a free-standing (001) film of 6 cation layers cut from antipolar orthorhombic (Pbca) HfO2, indexed on a 10.0 × 5.2 × 5.0 Å cell, with 5 H2O taken up on each face per 52 Å² cell / r2SCAN on r2SCAN+rVV10 geometries (remark: not checked against measurements) / ΔE vs. bulk m-phase (P21/c) and free H2O at 0 K: -21.6 meV per cation / E(parent bulk) − E(monoclinic P21/c bulk): 44.1 meV per cation
isolated slab with 5 metal-atom layers built from bulk P42/nmc ZrO2 in the (101) orientation, orientation given for a 3.6 × 3.6 × 5.2 Å bulk cell, each surface carrying 3 adsorbed H2O per 45 Å² / r2SCAN on r2SCAN+rVV10 geometries (remark: not checked against measurements) / ΔE vs. bulk m-phase (P21/c) and free H2O at 0 K: 66.5 meV per cation / E(parent bulk) − E(monoclinic P21/c bulk): 79.8 meV per cation
Pca2_1 Hf0.5Zr0.5O2 (100) slab in vacuum (6 cation layers), polarization along the c axis, alternating Hf/Zr layers, coverage of 1 H2O per 26 Å² on each surface / PBEsol on r2SCAN+rVV10 geometries (remark: not checked against measurements) / ΔE vs. bulk m-phase (P21/c) and free H2O at 0 K: 148.0 meV per cation / E(parent bulk) − E(monoclinic P21/c bulk): 55.2 meV per cation